Computed values

HSE gives the O interstitial near the amorphous Al2O3/bixbyite In2O3(001) interface (0.4 Å into the amorphous Al2O3 from interface 2, bonded to 2 Al + 1 In at charge +2, bonded to 4 Al at charge -2) (remark: one site in one model; a metastable level; the defect moves or rebonds away from this site; its depth differs with its charge; this method missed its lab check) a -1/-2 CTL referenced to the VBM of amorphous Al2O3 of 1.94 eV and a trap depth below the conduction band of amorphous Al2O3, -1/-2 transition of 3.50 eV. HISS predicts that defect complex V_O + 2 H near the heterointerface of an amorphous Al2O3 film on amorphous SiO2 (2.6 Å into the amorphous Al2O3 from interface 1) (remark: one site in one model; a metastable level in HSE06; the passivant doesn't stay bonded at the defect; the same calculation in HSE06 missed its lab check) has a +1/0 CTL referenced to the VBM of amorphous Al2O3 of 2.39 eV.